Calculated properties

| crystal | symmetry | method | ΔE_f [eV atom⁻¹] |
|---|---|---|---|
| gallium aluminum arsenide (Ga2AlAs3) | P6_3mc, hexagonal | DFT (PBE) | -0.38 |